Simulation summary

Pb$_2$InNbO$_6$ (lead indium niobium oxide) [#38] | DFT-LDA | atomic volume: 13.9 Å^3/atom
Ga2Al2N3As [Pm] | PET-OMAD-S (machine-learned potential) | atomic volume: 13.4 Å^3/atom